Simulation summary

According to RPBE on rescaled r2SCAN geometries, interstitial H paired with Si substituting for Cu in copper (Fm-3m, no. 225) (supercell of 108 sites, pair distance 3.99 Å, 1 shared host neighbour, H with 6 neighbouring Cu) (remark: not checked against measurements) has a binding energy (positive if they attract) of 0.001 eV.